First-principles data

## amorphous SiO₂ with 4.1 OH per 100 Å² of surface, reaction O-H* + Mo(cht)(CO)3 → O-Mo(CO)3(cht·H)* (Mo(cht)(CO)3 = tricarbonyl(cycloheptatriene)molybdenum) at a full inhibitor layer of acetic acid (bound by AcOH + OH* → C2H3O2* + H2O; 3.4 per nm²), less one molecule per cell,, 1.45 nm² surface unit cell
optB88-vdW//r2SCAN+rVV10 results
remark: not checked against measurements; one patch of a glass that a learned potential made; the slab has a lower form
transition-state energy relative to the separated reactants: 0.15 eV
ΔE‡ (from the adsorbed state): 1.15 eV
change in transition-state energy due to the inhibitor (inhibited − uninhibited, most favorable site on each): 0.40 eV
reaction energy before product desorption, relative to the separated reactants: -0.70 eV